Simulation summary

hexagonal elpasolite Cs2NaAlF6 in R-3m, (10-11) surface, ending in 0.5 F (out of 3 F) over F, from the bulk band edges by HSE06 => E_vac − E_VBM 8.8 eV
La7Mo7O30 in R-3, #148, interchange of one La atom and one Mo atom, charge: 0 by r2SCAN+U => swap energy ΔE_swap for two nearby atoms 3.46 eV
gamma-TeO2 in P212121, interstitial Cu, in the growth that favours it most by r2SCAN with HSE06 band edges => midgap formation energy 0.93 eV
Pt5InP in P4/mmm, dilute Ca solute by r²SCAN (remark: it replaces In; with a chemical potential of -2.02 eV for the replaced atom) => enthalpy of dissolution of the solute from its elemental form -3.13 eV
Y2O2(O2) in C2/m, #12, (010) surface, outermost layer YO2, subsurface YO2 by r²SCAN => energy of filled surface states above the top of the valence band 0.56 eV, bulk CBM minus lowest unoccupied surface-state energy 0.53 eV, mean of the two principal surface stresses (tension positive) 1.1 N/m
Hf3GeO8 in P-43m, Ge on Hf's site by r2SCAN with HSE06 band edges => number of unpaired electrons in the +2 charge state 0.00, number of unpaired electrons in the +1 charge state 1, number of unpaired electrons in the 0 charge state 0.00, number of unpaired electrons in the -2 charge state 0.00
CuAu-type In0.5Ga0.5P, Cr on the Ga site, optimal growth conditions for forming the defect by r2SCAN with HSE06 band edges => midgap formation energy 1.26 eV
beta-Sr2CrO4 in Pna2_1, #33, (100) surface, outermost layer O, subsurface Sr (out of SrO) and SrO and, on the other side, outermost layer O (out of SrO), subsurface Sr, SrO2, Cr, O, O, Cr, SrO2, O, Sr, SrO, SrO, O, Cr, O, O and CrO by r2SCAN+U => mean surface energy γ 0.92 J m-2, energy of filled surface states above the top of the valence band 0.21 eV, average tensile surface stress (τ_11 + τ_22)/2 0.3 N/m